1. Ba2MnSnO6 [P-3m1, no. 164]: DFT-PBE highest spin moment of any atom 2.740 Bohr magnetons
2. beta-cesium chromium trichloride, (100)-oriented surface, d_slab = 18.6 Å: DFT-PBEsol (remark: not the ground state) highest spin moment of any atom 3.306 Bohr magnetons
3. copper chromium disulfide [R3m, no. 160], (11-20)-oriented surface, d_slab = 3.5 Å: DFT (r2SCAN) highest spin moment of any atom 3.177 Bohr magnetons
4. ilmenite-type nickel titanate: DFT-PBEsol highest spin moment of any atom 1.485 Bohr magnetons; vs experimental value: ordered moment = 2.3 μB (for Ni, neutron diffraction)